DFT results

Calculations on BaSr2Ca2F10 (space group I4/mmm) with DFT-r2SCAN yield a mn* parallel to the (001) plane of 0.69 m_e and a me* along c of 5.9 m_e.